Task: estimate the PET-MAD-S 1.6 (machine-learned potential) result for monoclinic Sn₃Ge₄Si₃ (#8) ((112̄0)-plane biaxial strain: +3%, cell clamped out of plane).
Answer: energy relative to the unstrained cell 19.74 meV/atom and mean in-plane stress, positive in tension 3.869 GPa